First-principles data

VRu2Si (Fm-3m) (at 5 GPa) was studied in r2SCAN-L (remark: not the ground state), where its mean density of states in a window of roughly ±0.2 eV centred on EF equals 0.612 states/eV per atom, its average band velocity magnitude at EF equals 1.957 10⁵ m/s, its spin polarization near the Fermi level equals 95.60 % and its highest spin moment of any atom equals 0.966 μ_B.

MnCoTe (F-43m) (-1.5% uniaxial strain along [111]) was studied in r²SCAN, where its mean density of states in a window of roughly ±0.2 eV centred on EF equals 0.418 states/eV per atom, its average band velocity magnitude at EF equals 4.728 10⁵ m/s, its spin polarization near the Fermi level equals 97.37 %, its highest spin moment of any atom equals 3.831 μ_B, its strain energy equals 1.667 meV per atom and its uniaxial stress (tension positive) equals -2.198 GPa.

Within HSE06+D3(BJ), trigonal VReS3Se (P3m1) (remark: doubtful: a missing or small moment may come from starting with too little spin, or none) is found to have a mean density of states in a window of roughly ±0.2 eV centred on EF of 0.510 states/eV per atom.

Within TASK, orthorhombic PtGe2 (Pnnm) is found to have a mean density of states in a window of roughly ±0.2 eV centred on EF of 0.334 states/eV per atom.

tetragonal Hf2MoPt (P4/mmm) was studied in PBEsol, where its mean density of states in a window of roughly ±0.2 eV centred on EF equals 0.687 states/eV per atom, its average band velocity magnitude at EF equals 4.122 10⁵ m/s, its arithmetic mean of the Voigt and Reuss shear moduli equals 71.41 GPa, its polycrystalline Young's modulus (Hill) equals 190.2 GPa, its elastic tensor component C11 equals 285.9 GPa and its elastic tensor component C12 equals 157.3 GPa.

Within HSE06, Hf2Ir (I4/mcm) is found to have a mean density of states in a window of roughly ±0.2 eV centred on EF of 0.635 states/eV per atom.

tetragonal VCo3Al2 (P4/mmm) (uniaxially strained by -2.4% along [001]) was studied in PBEsol+SOC, where its mean density of states in a window of roughly ±0.2 eV centred on EF equals 0.828 states/eV per atom, its highest spin moment of any atom equals 0.641 μ_B and its maximum absolute site-resolved orbital moment m_orb equals 0.019 μ_B.

Within vdW-DF3-opt2, trigonal SnGeSi (P-3m1) (shear strain of +5.4% between the [11-20] and [1-100] directions) is found to have a mean density of states in a window of roughly ±0.2 eV centred on EF of 0.064 states/eV per atom.

Within r²SCAN, tetragonal CaZrSb (P4/nmm) is found to have a mean density of states in a window of roughly ±0.2 eV centred on EF of 0.306 states/eV per atom, a Drude plasma energy ħω_p averaged over directions of 2.647 eV, an in-plane Drude plasma frequency of 3.221 eV, a directionally averaged resistivity–mean free path product of 36.42 10⁻¹⁶ Ω m² and a ρλ figure of merit for basal-plane transport of 24.61 10⁻¹⁶ Ω m².

trigonal ZrFe5O3 (P31m) was studied in HSE06, where its mean density of states in a window of roughly ±0.2 eV centred on EF equals 0.089 states/eV per atom, its spin polarization near the Fermi level equals 52.84 % and its highest spin moment of any atom equals 3.358 μ_B.

Within TPSS, cubic NbRuFe4 (F-43m) is found to have a mean density of states in a window of roughly ±0.2 eV centred on EF of 1.206 states/eV per atom, a spin polarization near the Fermi level of -18.51 % and a highest spin moment of any atom of 1.992 μ_B.

NbV2Si6 (C222) was studied in HISS, where its mean density of states in a window of roughly ±0.2 eV centred on EF equals 0.300 states/eV per atom.

Within rMS-RPBEl, tetragonal MgTa2Sn (P4/mmm) (lattice fixed to that of MgZr2Sn) is found to have a mean density of states in a window of roughly ±0.2 eV centred on EF of 0.530 states/eV per atom and an average band velocity magnitude at EF of 4.211 10⁵ m/s.

Within rVV10, rhombohedral GeIn2Te4 (R-3m) is found to have a mean density of states in a window of roughly ±0.2 eV centred on EF of 0.314 states/eV per atom, an arithmetic mean of the Voigt and Reuss shear moduli of 11.38 GPa, a polycrystalline Young's modulus (Hill) of 30.70 GPa, an elastic tensor component C11 of 63.14 GPa, an elastic tensor component C12 of 28.62 GPa and an elastic tensor component C13 of 24.28 GPa.

Within r2SCAN+SOC, orthorhombic Nb5Mo (Cmmm) (uniaxially strained by -3.6% along [010]) is found to have a mean density of states in a window of roughly ±0.2 eV centred on EF of 1.155 states/eV per atom.

cubic CaYPt2 (Fm-3m) was studied in HSE06, where its mean density of states in a window of roughly ±0.2 eV centred on EF equals 0.357 states/eV per atom and its average band velocity magnitude at EF equals 9.594 10⁵ m/s.